{"compound": "amorphous In-Ga-Zn oxide (In:Ga:Zn = 1:4:1)", "system": "Ga atom (bonded to 4 O at 1.82 to 1.89 Å), defect-free, quenched sample 8", "method": "r²SCAN with semicore states", "remark": "such values missed their lab check; a learned potential made the glass", "quadrupole coupling C_Q of ⁷¹Ga [MHz]": 21.7}
{"compound": "reaction HI* → H* + I* on Ru(0001) precovered with 2.9 tmm per nm²", "system": "1.02 nm² cell, tmm: trimethylenemethane", "method": "harmonic transition-state theory on r²SCAN+rVV10//rev-vdW-DF2", "remark": "the same calculation in rev-vdW-DF2 missed its lab check on clean surfaces' barriers", "log10 of the forward rate constant in s⁻¹ (200 °C)": 10.9, "log10 of the forward rate constant in s⁻¹ (300 °C)": 11.0, "log10 of the forward rate constant in s⁻¹ (400 °C)": 11.1, "log10 of the backward rate constant in s⁻¹ (300 °C, per site at unit coverages)": -10.5}
{"compound": "monoclinic ZrO2", "system": "nearest-neighbor La_Zr–Ga_Zr pair, lowest-energy configuration for each charge state", "method": "DFT-HSE06", "remark": "not checked against measurements", "relaxation volume (charge -2, Fermi level at the valence band top) [Å³]": 10.7, "relaxation volume (charge -2, Fermi level at the conduction band bottom) [Å³]": 11.9, "slope of the formation energy with tensile biaxial strain in the (001) plane (charge -2, Fermi level at the valence band top) [meV/%]": -182, "slope of the formation energy with tensile strain under uniaxial stress along [100] (charge -2, Fermi level at the valence band top) [meV/%]": -133}
{"compound": "hafnium zirconium oxide HfZrO4", "space_group": "#7", "system": "nearest-neighbor Sr_Hf–Sc_Hf pair, polar orthorhombic phase, Hf and Zr in alternate (001) planes, charge 0, spin 1/2, about C1 symmetry, nucleus: Sc with 7 O at 2.02 to 2.27 Å, part of the defect, 3.75 Å from the atom with the most spin", "method": "PBEsol on HSE06 geometries", "remark": "transition-metal guests' couplings missed their lab check; a lower, rearranged state exists", "isotropic ⁴⁵Sc hyperfine coupling a [MHz]": -0.19, "axial ⁴⁵Sc hyperfine coupling b (A∥ = a + 2b) [MHz]": 0.22}
{"compound": "aqueous-phase redox equilibrium [Sn(HPO4)(OH)3(H2O)2]⁻ + 2 e⁻ + 2 H⁺ ⇌ [Sn(HPO4)(OH)(H2O)]⁻ + 3 H2O", "system": "ligand, in any protonation state: phosphate", "method": "ωB97M-V/SMD//B3LYP-D4 with 12 explicit outer waters plus a DLPNO-CCSD(T) correction found without them", "remark": "the method's mean absolute error on like measurements is 0.08 V", "standard reduction potential vs SHE [V]": 0.04}
{"compound": "amorphous indium-zinc oxide (2:1 In:Zn)", "system": "Zn atom (bonded to 4 O; 3.97 Å from the defect) at an O vacancy holding one H (charge -1; as H on metal; the missing O was bonded to 3 In; nearest metals In at 1.7 Å, In at 2.3 Å, In at 2.5 Å, In at 3.0 Å and In at 3.0 Å)", "method": "HSE06 on r²SCAN geometries", "remark": "such values missed their lab check; a learned potential made the glass; the structure isn't a minimum in HSE06; it may ionize in a larger cell; metals trap two of the electrons, and in HSE06 such forms are almost never as stable as charge +1", "quadrupole coupling C_Q of ⁶⁷Zn [MHz]": -20.3}
{"compound": "wurtzite ZnO", "system": "nearest-neighbor In_Zn–Ag_Zn pair, charge +1, spin 1/2, about C1 symmetry, nucleus: Zn with 4 O at 1.95 to 1.99 Å, 3.05 Å from the atom with the most spin", "method": "DFT-HSE06", "remark": "the isotropic part lacks core polarization", "principal ⁶⁷Zn hyperfine value (smallest in size) [MHz]": -4.66, "principal ⁶⁷Zn hyperfine value (middle in size) [MHz]": -6.90, "principal ⁶⁷Zn hyperfine value (largest in size) [MHz]": -7.39}
{"compound": "clean Ti(0001) surface", "system": "etch step CH3Cl(g) → CH3 (on 3 Ti) + Cl (on 3 Ti) (CH3Cl breaking its C-Cl bond), simulation cell with a 1.19 nm² cross-section parallel to the surface", "method": "r²SCAN+rVV10", "remark": "r2SCAN+rVV10's magnetism here may be an artefact; the saddle may be that of another motion", "Cl-C distance at the transition state (a bond that the reaction breaks) [Å]": 1.84, "lower bound on the transition state's imaginary frequency [cm-1]": 33}
{"compound": "titanium silicide TiSi", "space_group": "#62", "system": "vacancy-assisted niobium migration, substituting for Ti, with an Ti vacancy partner, cell setting b < c < a", "method": "optB86b-vdW on r²SCAN geometries", "remark": "the same calculation in r2SCAN missed its lab check", "activation energy of diffusion at a fixed vacancy concentration [eV]": 3.65}
{"compound": "gaseous GaFCl", "system": "name: chlorofluorogallium", "method": "G0W0@ωB97X-D3(BJ)//ωB97X-D3(BJ)", "remark": "not checked against measurements", "binding energy of occupied level 7 (counted from the highest, with levels of like energy grouped) [eV]": 16.1, "binding energy of occupied level 8 (counted from the highest, with levels of like energy grouped) [eV]": 16.7, "binding energy of occupied level 9 (counted from the highest, with levels of like energy grouped) [eV]": 25.1, "binding energy of occupied level 10 (counted from the highest, with levels of like energy grouped) [eV]": 25.4, "binding energy of occupied level 11 (counted from the highest, with levels of like energy grouped) [eV]": 27.9, "binding energy of occupied level 12 (counted from the highest, with levels of like energy grouped) [eV]": 28.0}
{"compound": "gaseous WF(OH)", "system": "name: fluoro(hydroxo)tungsten", "method": "binary-encounter-Bethe (BEB) theory on G0W0 levels//ωB97X-D3(BJ)", "remark": "not checked against measurements; a ground state's spin is unsure", "total electron-impact ionization cross section at 8 eV [Å²]": 0.144, "total electron-impact ionization cross section at 10 eV [Å²]": 0.804, "total electron-impact ionization cross section at 12 eV [Å²]": 1.61, "total electron-impact ionization cross section at 15 eV [Å²]": 2.68, "total electron-impact ionization cross section at 20 eV [Å²]": 4.52, "total electron-impact ionization cross section at 30 eV [Å²]": 6.91}
{"compound": "GeAsSe", "space_group": "#52", "system": "Ru_i", "method": "r²SCAN+rVV10", "Bader charge of the Ru atom (defect charge 0) [e]": -0.07, "Bader charge of the Ru atom (defect charge -3) [e]": -0.13}